Calculated properties

ScRuIrSn (F-43m) by hybrid DFT (HSE06) → calculated band gap with spin-orbit coupling 0.00 eV